Calculations on hexagonal FeScO3 (iron scandium oxide) [P63/mmc] with r²SCAN+U yield a mean Bader charge (Fe) of 1.89 e, a mean Bader charge (Sc) of 2.13 e and a mean Bader charge (O) of -1.34 e.